## aniline adsorbed on fluorinated hexagonal La2O3(0001), with 15.0 F per nm², coverage 0.83 × 10¹⁴ cm⁻², molecular state
r²SCAN+rVV10 results
remark: one of several forms of this termination; the surface is metastable, as it has a lower form
shortest bond from adsorbate N to surface La: 2.77 Å
largest change in carbon-nitrogen bond length on adsorption: 0.027 Å